Calculated properties

We ran DFT-PBEsol on Zn7S4Se3 (R3m) (+1.5% biaxial strain in the (0001) plane, other dimensions held) and found that its calculated Eg is 1.3 eV.
When Y2GaInN4 (I-4m2) (constrained to the Y2ScInN4 lattice) is calculated with DFT-PBE (remark: without LO-TO splitting), the maximum zone-center phonon frequency (no LO-TO splitting) is 443 cm⁻¹.